DFT results

vanadium disilicide (No. 180), V_Si–C complex, C with 5 Si and 5 V neighbors, incl. vacancy formation, μ_C from diamond, μ_Si from pure Si / r²SCAN+rVV10 on rescaled r²SCAN geometries (remark: not checked against measurements) / solution energy (without zero-point energy) 3.25 eV